Calculated properties

r²SCAN gives CuAuBe4 [F-43m] a total DOS at the Fermi energy calculated with SOC of 0.13 per eV per atom.